Computed values

Si, S_Si-Al_Si associate, charge 0, spin 1/2, about Cs symmetry, nucleus: S with 2 Si at 2.30 Å and 1 Al at 2.43 Å, part of the defect, 2.76 Å from the atom with the most spin
functional: HSE06
remark: the isotropic part lacks core polarization
³³S HFC tensor principal component (smallest in magnitude): 171 MHz
principal component of A(³³S) with the second-largest magnitude: 172 MHz
³³S HFC tensor principal component (largest in magnitude): 178 MHz